Simulation summary

Calculations on the surface reaction SiI₂OCH(CH₂N(CH₃)₂)(CH₃)(ads) → dmap(ads) + SiI₂(ads) on Ni/Si-terminated NiSi(111) (dmap: 1-dimethylamino-2-propoxide) with harmonic transition-state theory on RPBE//rev-vdW-DF2 (remark: the surface itself rearranges; a bond is so stretched that an adsorbate may be little more than its pieces) yield a 300 °C reverse rate constant per site at unit coverages, log10(k/s⁻¹) of 2.1.

Calculations on the elementary step *AlH(Me-amd) → *AlH + *Me-amd on the Al/Ir termination of IrAl(110) (Me-amd: N,N'-dimethylacetamidinate) with harmonic transition-state theory on r2SCAN+rVV10//rev-vdW-DF2 (remark: the same calculation in rev-vdW-DF2 missed its lab check on barriers) yield a 300 °C reverse rate constant per site at unit coverages, log10(k/s⁻¹) of 9.8.

Calculations on the formation of Mo(CO)₂* and NH* from Mo(NH)(CO)₂* on the Mo/N-terminated (001) facet of β-phase Mo₂N with harmonic transition-state theory on RPBE//rev-vdW-DF2 (remark: the surface itself rearranges) yield a 300 °C reverse rate constant per site at unit coverages, log10(k/s⁻¹) of 4.0.

Calculations on the surface reaction CHCC_ads → CH_ads + C2_ads on NbSi₂(101̄2), Si termination with harmonic transition-state theory on RPBE//rev-vdW-DF2 yield a 300 °C reverse rate constant per site at unit coverages, log10(k/s⁻¹) of 4.2.